* In2AlGaP3As in Cm: DFT (r2SCAN) highest zone-centre vibration of the computed cell 397.7 cm⁻¹, energy of mixing from In2Ga2P3As and In2Al2P3As in the Cmm2 structure 1.028 meV/atom